First-principles data

With r²SCAN+rVV10, we obtain for Ta₃Ni₂ (I4/mmm) a density of states within about 0.2 eV of the Fermi energy of 0.694 states/eV per atom.
Calculations on YRuAu (Imma) (lattice fixed to that of YRuIr) with DFT (PBEsol) yield a density of states within about 0.2 eV of the Fermi energy of 0.788 states/eV per atom.
With DFT (PBEsol), we obtain for NbW₂Pt₂Al₄ (C222) (remark: doubtful: the average over energy may be far from the value at the Fermi level itself, and can even change the other way) a density of states within about 0.2 eV of the Fermi energy of 0.717 states/eV per atom.
Calculations on GaAlNBi (P3m1) with LAK yield a density of states within about 0.2 eV of the Fermi energy of 0.247 states/eV per atom.
Calculations on PdTe₅ (C2/m) (-2% (001) biaxial strain) with WC yield a density of states within about 0.2 eV of the Fermi energy of 0.216 states/eV per atom.
With SCAN, we obtain for CaAg6Si2 (P4/mmm) a density of states within about 0.2 eV of the Fermi energy of 0.273 states/eV per atom.
Calculations on CsTmO₂ (R3̄m) (lattice fixed to that of RbTmO₂) with DFT (PBEsol) yield a density of states within about 0.2 eV of the Fermi energy of 1.490 states/eV per atom, a mean carrier speed at the Fermi energy of 0.365 10⁵ m/s, a spin polarisation of the electronic states near the Fermi level of -100 %, a Hill shear modulus of 52.54 GPa, a VRH-averaged elastic modulus E of 137.6 GPa and a second-order elastic constant C11 of 205.2 GPa.
Calculations on V₂WAl (P4₂/mmc) with DFT (PBEsol) yield a density of states within about 0.2 eV of the Fermi energy of 1.138 states/eV per atom.
With MN12-SX, we obtain for TaIrCoZn (F-43m) a density of states within about 0.2 eV of the Fermi energy of 0.198 states/eV per atom, a spin polarisation of the electronic states near the Fermi level of 99.75 % and a maximum local spin moment of 1.571 μB.
Calculations on NiPtCuAl3 (Pmm2) (at 2.5 GPa) with DFT (r2SCAN) yield a density of states within about 0.2 eV of the Fermi energy of 0.403 states/eV per atom.
With hybrid DFT (HSE06), we obtain for CrRu₂Rh₆ (C2/m) (-1.2% (001) biaxial strain) a density of states within about 0.2 eV of the Fermi energy of 0.737 states/eV per atom, a strain energy of 7.677 meV atom⁻¹ and an average in-plane stress (tensile positive) of -8.116 GPa.
Calculations on Nb₄Ga₃ (P6/mmm) (+0.5% uniaxial strain parallel to [11̄00]) with DFT (r2SCAN) yield a density of states within about 0.2 eV of the Fermi energy of 0.758 states/eV per atom, a strain energy of 0.229 meV atom⁻¹ and a uniaxial normal stress (compression negative) of 0.931 GPa.
Calculations on FePd₄In₅ (P4/mmm) with DFT (PBEsol) yield a density of states within about 0.2 eV of the Fermi energy of 0.589 states/eV per atom, a spin polarisation of the electronic states near the Fermi level of -41.83 %, a maximum local spin moment of 1.969 μB, a magnetocrystalline anisotropy per atom (positive favours an easy axis over an easy plane) of -0.012 meV atom⁻¹, a uniaxial magnetocrystalline anisotropy constant K_u (positive for easy axis) of -0.111 MJ/m³ and a M_orb for the most magnetic atomic species of 0.099 μB.
Calculations on Sr₂Au₄AgSn₃ (P4̄m2) with DFT (r2SCAN) yield a density of states within about 0.2 eV of the Fermi energy of 0.340 states/eV per atom.
Calculations on Sr₂IrPt (R3m) (lattice fixed to that of Sr₂IrNi) with vdW-DF3-opt1 yield a density of states within about 0.2 eV of the Fermi energy of 1.023 states/eV per atom and a mean carrier speed at the Fermi energy of 3.254 10⁵ m/s.
Calculations on VRh₃ (Pm3̄m) with r²SCAN+rVV10 yield a density of states within about 0.2 eV of the Fermi energy of 0.548 states/eV per atom and a mean carrier speed at the Fermi energy of 5.130 10⁵ m/s.
With DFT (PBEsol), we obtain for TaCo (P4/mmm) a density of states within about 0.2 eV of the Fermi energy of 1.017 states/eV per atom, a mean carrier speed at the Fermi energy of 4.306 10⁵ m/s, a Hill shear modulus of 61.86 GPa, a VRH-averaged elastic modulus E of 171.1 GPa, a second-order elastic constant C11 of 336.2 GPa and a second-order elastic constant C12 of 182.8 GPa.
Calculations on FePd₆Cu (P4/mmm) with DFT (r2SCAN) yield a density of states within about 0.2 eV of the Fermi energy of 0.864 states/eV per atom, a spin polarisation of the electronic states near the Fermi level of -39.96 %, a maximum local spin moment of 3.559 μB and a M_orb for the most magnetic atomic species of 0.068 μB.
Calculations on Fe₃Co₂Ni₅ (P3m1) with DFT (PBEsol) yield a density of states within about 0.2 eV of the Fermi energy of 1.259 states/eV per atom, a spin polarisation of the electronic states near the Fermi level of -47.22 % and a maximum local spin moment of 2.358 μB.
With DFT (PBEsol), we obtain for ScPt₂Ga (Cmcm) a density of states within about 0.2 eV of the Fermi energy of 0.452 states/eV per atom.
With GFN1-xTB (tight binding), we obtain for MoSi₄C₅ (R3m) (-0.5% (0001) biaxial strain) a density of states within about 0.2 eV of the Fermi energy of 0.160 states/eV per atom.
With DFT (r2SCAN), we obtain for NbCrN (P4/nmm) a density of states within about 0.2 eV of the Fermi energy of 0.373 states/eV per atom, a Hill shear modulus of 177.0 GPa, a VRH-averaged elastic modulus E of 443.4 GPa, a second-order elastic constant C11 of 579.9 GPa, a second-order elastic constant C12 of 247.6 GPa and a second-order elastic constant C13 of 140.2 GPa.
With DFT (r2SCAN), we obtain for Ti₃Pt (Pm3̄n) (+2.25% shear, axes [110] and [001]) a density of states within about 0.2 eV of the Fermi energy of 1.186 states/eV per atom, a strain energy of 1.302 meV atom⁻¹ and a σ_shear of 1.193 GPa.
Calculations on Ru₅Co₃ (Im3̄m) with HISS yield a density of states within about 0.2 eV of the Fermi energy of 0.358 states/eV per atom, a spin polarisation of the electronic states near the Fermi level of -48.90 % and a maximum local spin moment of 2.285 μB.